Task: estimate the transition-state theory on optB88-vdW//r2SCAN+rVV10 (no better than guessing on published processes) result for the initial uptake of tetrakis(dimethylamido)hafnium after the inhibitor acetylacetone (enol) (100 Pa; a layer with a one-molecule gap in each cell wherever it stays) on pristine W(110) compared with an amorphous Si3N4 surface carrying 4.3 NH2 and 4.3 NH groups per nm² (precursor at 10 Pa) (remark: r2SCAN+rVV10 missed its lab check on sticking probabilities; first steps on ideal surfaces, not a film's selectivity; one patch of a glass that a learned potential made; the slab has a lower form; this approach missed its lab check on selectivity; uptake on W(110) is rough).
Answer: log10 of the uptake rate ratio of W(110) to Si3N4 at 150 °C 19.1, log10 of the uptake rate ratio of W(110) to Si3N4 at 250 °C 15.4 and log10 of the uptake rate ratio of W(110) to Si3N4 at 350 °C 13.0